Calculated properties

crystal  system  theory  remark  result
substrate-free HfO2 film with a thickness of 6 cation layers, cut parallel to the (100) plane of the polar Pca21 crystal  polar along c, peroxide formed by adding 2 O to each face of the 25 Å² cell  LDA on r2SCAN+rVV10 geometries  not checked against measurements  specific surface energy (mean of both faces, relative to the crystal and free O2 at 0 K) 1.84 J/m2; E − E_ref (ref.: bulk monoclinic P21/c with isolated O2 at 0 K) 533.4 meV per cation; parent bulk phase energy with the monoclinic (P21/c) bulk set to zero 48.6 meV per cation; ΔE per O added as peroxide (from bare film + O2, ΔE < 0 favourable) -0.053 eV; absolute difference in E_vac between the top and bottom surfaces 0.00 eV
unsupported 8-cation-layer ZrO2 (-101) slab cleaved from the monoclinic P21/c phase  each face with 1 O exchanged for NH per 35 Å²  r2SCAN+rVV10  not checked against measurements  specific surface energy (mean of both faces, relative to the crystal and free NH3 and H2O at 0 K) 2.15 J/m2; ΔE vs. bulk m-phase (P21/c) and free NH3 and H2O at 0 K 592.8 meV per cation; substitution energy relative to the clean slab, per O replaced by NH, with NH3 as reactant and H2O as by-product (negative if exothermic) 1.090 eV